Calculated properties

formula; case; functional; F kinetic energy perpendicular to the surface at 45.65 fs [eV]; F kinetic energy perpendicular to the surface at 58.72 fs [eV]; F kinetic energy perpendicular to the surface at 71.16 fs [eV]
fluorinated α-phase Al2O3(0001), 5.1 terminal and 5.1 bridging fluorine atoms per square nanometre; recoil ejection of F from the surface, F atom 2.33 Å below the topmost atom, with 3 F-Al bonds to the surface, 14.99 eV recoil along the outward surface normal, 1.37 nm² cell, 0 K, single trajectory; r2SCAN molecular dynamics; 1.95; 1.52; 1.33